Simulation summary

At the HISS level, oxygen vacancy near the a-HfO2/a-In2O3 interface (2.4 Å into the amorphous In2O3 from interface 1) (remark: one site in one model; shallow levels aren't counted; a lower structure may be missing) shows a q for E_VBM ≤ E_F ≤ E_CBM in a-In2O3 of 2 e.